Crystal; Space group; Case; Functional; Remark; Result
BaAu4In6; P-6m2, No. 187; neutral interstitial hydrogen (H_{i}), 33-atom cell; r²SCAN; -; electronic DOS in a window of about ±0.4 eV centered on the Fermi energy 0.341 states/eV per atom
W4Ge3Si5; Amm2, No. 38; -; HSE06; -; electronic DOS in a window of about ±0.4 eV centered on the Fermi energy 0.083 states/eV per atom
IrRh2Pt; R-3m, No. 166; (11-20) slab, 5.4 Å film; HSE06; -; computed band gap 0.0 eV
NiCu3; R-3m, No. 166; -; PBEsol; -; "electronic DOS in a window of about ±0.4 eV centered on the Fermi energy 0.705 states/eV per atom; shear modulus (VRH average) 63.08 GPa; E_VRH 169.9 GPa; elastic modulus C11 295.8 GPa; elastic modulus C12 139.1 GPa; elastic modulus C13 119.5 GPa"
Tl2ZnSiTe4; I-42m, No. 121; -; LDA; -; effective mass of electrons 0.35 m₀
L21 MnPd2In; -; -; PBEsol; -; average volume per atom 16 Å³ per atom
Rb2AsOF5; I4mm, No. 107; neutral rubidium vacancy (VRb), 36-atom cell; vdW-DF2; -; "net spin magnetic moment per cell 1 Bohr magnetons; largest on-site spin moment 0.229 Bohr magnetons"
ScZrTaO6; P42nm, No. 102; neutral scandium on the zirconium site (ScZr), 36-atom cell, from the pure elements; HSE06; doubtful: it includes the strain energy of another functional's geometry; defect formation enthalpy ΔHf 3.2 eV
MgCu2O4; Imma, No. 74; neutral copper vacancy (VCu) (4-fold site), 28-atom cell; r²SCAN; doubtful; "electronic DOS in a window of about ±0.4 eV centered on the Fermi energy 0.443 states/eV per atom; spin polarization around the Fermi energy -53.89 %; net spin magnetic moment per cell 2.211 Bohr magnetons"
α-nickel molybdate; -; palladium dopant on a nickel site (PdNi) (site 2 of 2), 1 in 4; r2SCAN+rVV10; -; substitution energy 2.7 eV
Cs2BaI4; C2/m; (010) surface, 5.1 Å film; HISS; -; IP 7.1 eV
Y3Pt4Ge4; C2/m, No. 12; neutral platinum vacancy (VPt), 33-atom cell, from the pure elements; r²SCAN; -; defect formation enthalpy ΔHf 1.8 eV
Cr2Ag2SbS6; C2/m; -; TM; doubtful: it includes the strain energy of another functional's geometry; ΔEf -0.4 eV/atom
CrPS3Te; -; isolated sheet; PBEsol; -; EA 5.3 eV
RuCu3S4; I-42m, No. 121; neutral copper on the ruthenium site (CuRu), 32-atom cell; LDA; -; electronic DOS in a window of about ±0.4 eV centered on the Fermi energy 0.577 states/eV per atom
FeZn2Al4Ga2; Amm2, No. 38; -; HSE06; -; computed band gap 0.0 eV
NbPtGe; P-6m2, No. 187; neutral platinum on the germanium site (PtGe), 36-atom cell; LDA; -; electronic DOS in a window of about ±0.4 eV centered on the Fermi energy 0.646 states/eV per atom
potassium dichloroiodate; C2/c, No. 15; (0 0 1) slab, 13.0 Å film; PBEsol; -; specific surface energy 0.1 J/m2
NaBiHf2O6; C2/m, No. 12; vanadium dopant on a hafnium site, 1 in 6; r2SCAN+D3(BJ); doubtful: it includes the strain energy of another functional's geometry; substitution energy 2.5 eV
RhNiP; P4/nmm; Cu substituting for Ni, 1 in 8; LDA; doubtful: it includes the strain energy of another functional's geometry; substitution energy 1.3 eV
LaRh2Zn3; P6/mmm; neutral Rh vacancy, 36-atom cell, from the pure elements; HSE06; doubtful: it includes the strain energy of another functional's geometry; defect formation enthalpy ΔHf 1.7 eV
Ti2NbPd8; C2/m; (001) surface, 18.0 Å film; HSE06; -; computed band gap 0.0 eV
In4Te3S; Pm; -; PBEsol; doubtful: the cell and its end members may not have kept one structure; formation energy referenced to the Pnnm phases of InS and InTe 30.56 meV per atom
ScInSe2; R-3m, No. 166; (11-20) slab, 3.9 Å film; PBEsol; -; specific surface energy 0.4 J/m2
monoclinic indium tantalate; -; scandium dopant on an indium site (ScIn), 1 in 4; r²SCAN; -; substitution energy -5.1 eV
OsTlO3; R-3, No. 148; (11-20) slab, 8.2 Å film; HSE06; -; computed band gap 0.3 eV
BaSr8Ca4; -; film, in (100) orientation,, about 7 Å thick (on the ordered crystal's own axes), with Li for the outermost Ca; r²SCAN; doubtful; electronic DOS in a window of about ±0.2 eV centered on the Fermi energy 1.060 states/eV per atom
TlNbOF4; C2; (100) surface, 4.6 Å film; PBEsol; -; "average nearest-neighbor distance 2.011 Å; distance between the top and bottom atomic planes of the slab 3.733 Å; minimum nearest-neighbour distance 1.783 Å"
ScPtZn; P31m, No. 157; neutral zinc vacancy (VZn), 27-atom cell; HSE06; -; electronic DOS in a window of about ±0.4 eV centered on the Fermi energy 0.522 states/eV per atom
Hf2MoTi2S5Se5; Cm, No. 8; -; r2SCAN+rVV10; -; "mean interatomic distance between hafnium and its 6 nearest neighbouring atoms 2.581 Å; mean interatomic distance between molybdenum and its 6 nearest neighbouring atoms 2.573 Å"
Sr5Se4Te; I4/m, No. 87; (1 0 0) slab, 9.9 Å film; PBEsol+D3(BJ); doubtful: it includes the strain energy of another functional's geometry; specific surface energy 0.8 J/m2
CaAg2Ga2; P4/nmm, No. 129; (1 0 0) slab, 4.3 Å film; PBEsol; -; electron work function 4.0 eV